Calculated properties

According to DD-RSH-CAM, a sodium-for-hafnium substitution (Na<sub>Hf</sub>) in 1T-HfS<sub>2</sub> has a shortest Na–S separation, defect charge +1 of 2.68 Å, an off-centre displacement of the Na atom at charge +1 of 2.43 Å, a shortest Na–S separation, defect charge -3 of 2.70 Å and an off-centre displacement of the Na atom at charge -3 of 0.00 Å.